r²SCAN gives interstitial O in NiSi in Pnma (another low site, O next to 2 Si and 1 Ni, 1.32 Å from the nearest ideal Si site) a q_Bader(O) of -1.60 e and a Bader atomic volume of oxygen of 9.9 Å3. PBEsol ΔSCF on r2SCAN+rVV10 geometries gives an O atom (bonded to O, and to 2 Cu of the surface; one of 2 alike) of intact adsorbed O2 on bare Cu(100) (coverage 0.99 per nm²) a binding energy of the O 1s photoemission line (zero at the Fermi level, calibrated using one measured line) of 530.68 eV. HSE06 predicts that a palladium interstitial in magnesium aluminum oxide spinel (remark: a lower state may be missing; less sure for a partly filled d or f shell; the host's gap may be too narrow; this method missed its lab check) has a trap level E_t − E_v (0/2-) of 6.37 eV and a trap depth E_c − E_t (0/2-) of 0.81 eV. HSE06 on r2SCAN geometries predicts that an O atom (bonded to 1 In, 1 Ga and 1 Zn at 1.85 to 2.10 Å) (the lower in coupling of 2 such) in amorphous 1:1:2 indium-gallium-zinc oxide (non-defective cell, melt-quench realization 7) (remark: such values missed their lab check; a learned potential made the glass) has a ¹⁷O quadrupolar coupling constant C_Q of 5.46 MHz. PBEsol on HSE06 geometries gives Ca on Ga's site next to Sc on Ga's site in wurtzite GaN in P63mc (charge 0, spin 1/2, about C1 symmetry, nucleus: N with 3 Ga at 1.96 to 1.99 Å and 1 Ca at 2.25 Å, with the most spin) an isotropic part of the nitrogen-14 hyperfine tensor of 13.4 MHz, an axial part b of the ¹⁴N hyperfine interaction (A∥ = a_iso + 2b) of 19.0 MHz, a ¹⁴N nuclear quadrupole coupling constant of 0.55 MHz and a net unpaired spin inside the atomic Voronoi polyhedron of 0.410 electrons. r2SCAN-D4/SMD//B3LYP-D4 predicts that the aqueous cleavage of the Si-O bond of Si(OH)3-OC(O)CH3 (a cluster model of deposited SiO2) by HF (3 further explicit waters, etchant at 1 mol/L, associative path) (remark: this method missed its lab check; in ωB97M-V/SMD it lies below a neighboring minimum, so is no barrier from that side) has a G(TS3, Si-O breaking + H transfer) − G(separated reactants) at 25 °C of -3.9 kJ/mol. rev-vdW-DF2 gives the reaction chd* → cyclo[CH2CHCHCHCHCH]* + H* on Mo(110) precovered with 2.9 (CH3)3CN per nm² (1.75 nm² cell, chd: 1,3-cyclohexadiene) (remark: this method missed its lab check on clean surfaces' barriers; any barrier to entering the layer is left out) an E_a,app (from the gas-phase reactant) of -1.09 eV. PBEsol ΔSCF on HSE06 geometries predicts that an O atom (bonded to 2 Zn at 1.93 to 2.03 Å, 1 Ga at 1.95 Å and 1 In at 2.04 Å; 2.6 Å from the defect's centre; 3.4 Å into the amorphous InGaZnO4 from the interface) at an O vacancy with added Cl (charge +1; 3.3 Å into the amorphous InGaZnO4 from the interface) in a stack of SiO2 on InGaZnO4 (both amorphous) (remark: atoms' shifts narrowly missed their lab check; one small model of the interface; includes a wider rearrangement of the stack) has an O 1s binding energy shift with respect to the same atom without the defect of 0.55 eV, an O 1s ΔBE, initial-state part (with defect minus without, same atom) of 0.61 eV and a final-state component of the O 1s CLS vs. the same atom in the defect-free cell of -0.06 eV. r2SCAN ΔSCF on r2SCAN+rVV10 geometries gives a C atom (in C2H6InO; bonded to 2 H, C and In) of the adsorbed product of the step O-InEt2* + H2O → O-InEt(OH)* + C2H6 (earlier: InEt3 binds at O-H and loses Et as C2H6) on (0001) face of wurtzite-structure ZnO after hydroxylation, carrying 5.6 OH bridges per nm² (surface coverage 0.92 nm⁻²) (remark: not checked against measurements; the slab has an unscreened polarization field; the product may have lower forms) a core-level C 1s binding-energy shift (relative to C bonded to 2 H, C and In in gaseous InEt3) of -1.54 eV, an initial-state part of the C 1s shift (relative to C bonded to 2 H, C and In in gaseous InEt3) of -0.54 eV and a final-state (screening) part of the C 1s shift (relative to C bonded to 2 H, C and In in gaseous InEt3) of -1.00 eV. r2SCAN+rVV10 predicts that a single Ag adatom on bare CoSi2(111), ending in a Si-Co-Si trilayer has a distance to the closest Co atom at the transition state for the easiest surface hop of 2.55 Å, a vertical distance above the clean surface's outermost atom at the saddle of the minimum-barrier hop of 1.69 Å, a Bader charge at the saddle point of the lowest-barrier hop of 0.10 e and an absolute Hirshfeld spin moment of the adatom at the saddle point of the easiest hop of 0.00 μ_B. PBEsol predicts that monoclinic ZrO2, space group P21/c, with Sn substituted on 6.25% of the cation sublattice (+2% biaxial strain relative to the polar phase's (001) plane, lowest-energy orientation for this phase, one Zr30Sn2O64 SQS cell) (remark: not checked against measurements) has a relative energy (polar Pca2_1 film = 0) of -75.3 meV per formula unit. r2SCAN+rVV10 gives the band of the O-H stretch of hydrogen-bonded OH bonded to Si (the lower in wavenumber of 2 such; one mode per cell) at the reacting site after the step O-H* + O-Ru(C5H5)* → (O)2Ru* + CpH (earlier: RuCp2 binds at O-H and loses Cp as CpH) on a-SiO2 (4.1 OH/nm²) (1.5 nm² per periodic cell) (remark: one small patch, and a learned potential made the glass; the product may have lower forms) an average length of the stretching bonds of 0.978 Å, a Cartesian interatomic force constant along the bond of 41.4 eV/Å² and a H···O hydrogen bond distance of 1.72 Å. PBEsol on HSE06 geometries predicts that Ga on As's site next to Ga on As's site in zinc-blende GaAs in F-43m (charge -1, spin 1/2, about C1 symmetry, nucleus: As with 4 Ga at 2.44 to 2.47 Å, 3.93 Å from the atom with the most spin) (remark: sensitive to the k-mesh) has a ⁷⁵As nuclear quadrupole coupling constant of -37.3 MHz and a net unpaired spin inside the atomic Voronoi polyhedron of 0.063 electrons. HISS predicts that Zn on Y's site in cubic Y2O3 in Ia-3 (on the Y site with 6 O neighbours at a mean 2.28 Å, net spin 1 μB at charge 0 and 0 μB at charge -1) (remark: the same atoms are lower as another defect; this method missed its lab check) has a trap level E_t − E_v (0/1-) of 1.65 eV and a trap depth E_c − E_t (0/1-) of 4.77 eV. RPBE on r2SCAN+rVV10 geometries gives the W/o-Hf0.5Zr0.5O2/W stack in short circuit ((001)-oriented Pca2_1 film, (110)-oriented metal) (8 cation planes thick, ordered alloy, bcc W strained to fit the film, abrupt single-domain model, polarization relative to cubic fluorite, Ta replacing the metal in the top electrode's first plane, P pointing away from the top interface) (remark: not checked against measurements) a shift of the top interface's electron barrier from the unmodified interface's of -0.17 eV. transition-state theory with Eckart tunneling on ωB97M-V//ωB97X-D3(BJ) gives the protonolysis reaction SiH2Cl2(g) + PH3(g) → PH2SiHCl2(g) + H2(g) (remark: this method missed its lab check on rates) a log₁₀[k_∞(100 °C)/(cm³ molec⁻¹ s⁻¹)] of -45.5, a log₁₀[k_∞(200 °C)/(cm³ molec⁻¹ s⁻¹)] of -39.0, a log₁₀[k_∞(300 °C)/(cm³ molec⁻¹ s⁻¹)] of -34.6 and a log₁₀[k_∞(400 °C)/(cm³ molec⁻¹ s⁻¹)] of -31.4. PBEsol gives (Ca, Nb)-codoped GaN in the rocksalt structure (25% and 12.5% of cation sites, respectively) (cell and ions relaxed to zero stress, single Ga30Ca12Nb6N48 SQS cell) (remark: the same calculation in r2SCAN+rVV10 missed its lab check) a total energy relative to the wurtzite structure of 256.3 meV per formula unit. rev-vdW-DF2 gives Mo(CO)6* → Mo(CO)5* + CO* on Si-terminated Mo5Si3(110) (remark: this method puts whole depositions too far uphill; a ligand is bound by another atom than usual) a surface reaction energy ΔE, each adsorbate in its own cell of -2.32 eV. PBEsol ΔSCF on r2SCAN+rVV10 geometries gives an N atom (in C8H25HfN4; bonded to H, 2 C and Hf; donating an H bond to O) of reacted Hf(NMe2)4 (turned into C8H25HfN4 (with H from the slab, on N and O)) on aminated monoclinic HfO2(001), with 3.8 bridging NH2 and 3.8 bridging OH per nm² (coverage 0.95 per nm²) (remark: not checked against measurements; the surface is metastable, as it has a lower form; other products may be lower) a N 1s XPS peak shift in binding energy, with N bonded to 2 C and one Hf in vapor-phase Hf(NMe2)4 set to zero of 0.84 eV. HSE06 predicts that a pair made of a chlorine-on-oxygen substitution and an yttrium-on-zirconium substitution in monoclinic zirconium oxide (lowest-energy configuration for each charge state) (remark: not checked against measurements) has a relaxation volume in charge state 0 of 9.7 Å3, a slope of the defect formation energy versus biaxial strain in the (001) plane (tensile positive) for charge state 0 of -356 meV/% and a ∂E_form/∂ε for [100] uniaxial loading with free lateral relaxation, tensile strain positive, charge 0 of -44 meV/%. r2SCAN+rVV10//rev-vdW-DF2 gives the surface reaction CCHCCC_ads → CCHCC_ads + C_ads at the Al/Ru-terminated (110) surface of RuAl (remark: the same calculation in rev-vdW-DF2 missed its lab check; the slab's lower magnetic state isn't used) a forward barrier E_a,fwd, referenced to the adsorbed reactant of 1.04 eV. PBEsol on r2SCAN geometries predicts that an interstitial Bi impurity in hydrogenated silicon nitride dielectric (amorphous SiN:H, [H] = 20 at.%) (ε_F = E_g/2, referenced to the VBM) (remark: not checked against measurements; the glass is a bond-switching model; no lower charge was tried; the guest binds to a flaw of the glass in some cells; this method may prefer other sites) has a ground-state charge state of -1 e. r2SCAN+rVV10 gives the band of the antisymmetric deformation of CH3 bonded to Al (4 modes per cell) at the reacting site after the step Si-H* + AlMe3 → Si-AlMe2* + CH4 on Si(100)-(2×1):H with one H bonded to each Si of every dimer (1.2 nm² per periodic cell) (remark: not checked against measurements; the product may have lower forms) an infrared band strength per cell for out-of-plane polarisation of 4.1 km/mol. rev-vdW-DF2 gives AlCl3 adsorbed on Al-terminated θ-CuAl2(001) precovered with 1.1 iPr-amd per nm² (1.83 nm² cell, iPr-amd: N,N'-diisopropylacetamidinate) (remark: this method missed its lab check on clean surfaces) an E_ad (negative = bound) of -2.02 eV.